| Compound | System | Functional | Remark | Result |
|---|---|---|---|---|
| ZnSnO3 in the amorphous state | reaction Sn-O + H2 → Sn-H + H-O of one molecule with one Sn-O bond, activated complex, typical bond of 2.09 Å, Sn bonded to 6 O, leaving O to 2 Sn and 1 Zn at 98° and 108° to it | r²SCAN+rVV10 | a learned potential made the glass; other bonds change too; reducing the cations instead may be far more favourable | imaginary-mode wavenumber with the rest of the host held rigid 602 cm-1; internuclear distance r between the attacked tin and the leaving oxygen 2.73 Å; distance from the molecule-derived attacking H to the attacked Sn site 2.12 Å; H–H separation between the attacking and transferring atoms of the molecule 0.87 Å; O(leaving)–H(transferred) distance 1.31 Å |
| densified a-SiO2 | reaction Si-O + H2 → Si-H + H-O of one molecule with one Si-O bond, at the saddle point for breaking a typical 1.63 Å bond between the Si under attack (4 O neighbors) and the leaving O (2 Si neighbors, bond angle 131°) | r²SCAN+rVV10 | the glass is a bond-switching model; a higher saddle may lie on the way | imaginary-mode wavenumber with the rest of the host held rigid 1049 cm-1; internuclear distance r between the attacked silicon and the leaving oxygen 1.80 Å; distance from the molecule-derived attacking H to the attacked Si site 1.63 Å; H–H separation between the attacking and transferring atoms of the molecule 1.19 Å; O(leaving)–H(transferred) distance 1.10 Å |